Computed values

Calculations on the decomposition of surface-bound C₂H₂ to 2 surface-bound CH fragments on the Ru(101̄1) facet with harmonic transition-state theory on r2SCAN+rVV10//rev-vdW-DF2 (remark: the same calculation in rev-vdW-DF2 missed its lab check on barriers) yield a log10(k_1/s⁻¹), forward step, T = 200 °C of 9.4, a log10(k_1/s⁻¹), forward step, T = 300 °C of 10.0, a log10(k_1/s⁻¹), forward step, T = 400 °C of 10.5, a log₁₀(k_−1/s⁻¹), reverse step, per site with θ = 1 for each reacting adsorbate, T = 300 °C of -2.0 and a base-10 logarithm of the reactive sticking coefficient at 300 °C of 0.0.

With harmonic transition-state theory on rev-vdW-DF2, we obtain for the dissociation of adsorbed CH₂C(O)CHCHCH into adsorbed CH₂C(O)CHCCH and H on Mo(110) (remark: this method missed its lab check on barriers) a log10(k_1/s⁻¹), forward step, T = 200 °C of 8.1, a log10(k_1/s⁻¹), forward step, T = 300 °C of 9.0, a log10(k_1/s⁻¹), forward step, T = 400 °C of 9.7 and a log₁₀(k_−1/s⁻¹), reverse step, per site with θ = 1 for each reacting adsorbate, T = 300 °C of 4.0.